Simulation summary

At the r2SCAN+rVV10 level, Cs2MnSe2 (cesium manganese selenide) (space group P42/m) shows a largest local moment of 4.19 μ_B, a μ_0M_s of 0.00 T and an energy of the lowest non-ferromagnetic order relative to the ferromagnetic state of -126 meV per magnetic atom.